1. the reaction Ni(tmeda)Cl2* → Ni(CH3N(CH2)CH2CH2N(CH3)CH3)Cl2* + H* on Al-terminated NiAl(100), tmeda: tetramethylethylenediamine: RPBE//rev-vdW-DF2 (remark: the program warned about an electronic state; may be bound too weakly, as this method favours another spin; the barrier may be far too high, as the path may not begin at the reactant's lowest pose; it probably has a faster way to split) activation barrier relative to the adsorbed reactant 1.33 eV, transition-state energy relative to the gas-phase reactant -1.97 eV
2. hexagonal hafnium diboride (space group P6/mmm), AlB2-type structure, in shear on (0001) along [2-1-10], other stresses relaxed: PBEsol (remark: the same calculation in r2SCAN missed its lab check) ideal shear strength τ_max (first peak of true stress vs. strain) 45.1 GPa
3. alpha-germanium, complex formed by a substitutional gallium atom and a substitutional nitrogen atom, at the measured lattice, charge -1, spin 1/2, about C3v symmetry, nucleus: Ge with 4 Ge at 2.44 to 2.50 Å, 2.5 Å from the atom with the most spin, mean of 6 alike: PBEsol on HSE06 geometries (remark: the cell is far too small for this state; sensitive to the k-mesh) local spin population from Voronoi analysis 0.017 electrons
4. amorphous In-Zn oxide (In:Zn = 5:1), O atom (neighbours Zn at 1.90 Å (which has 4 O), In at 2.09 Å (6 O), In at 2.22 Å (6 O)), defect-free, quenched sample 6, 1 eV broadening, energy scale calibrated to ZnO's measured peak: r²SCAN with a full core hole (remark: not checked against measurements; a learned potential made the glass) O K-edge absorption cross section at the 1st of 3 peaks 0.72 Mb, maximum cross-section σ_max of O K-edge absorption peak 2 of 3 0.81 Mb, maximum cross-section of the 3rd of 3 peaks in the O K-edge absorption spectrum 0.80 Mb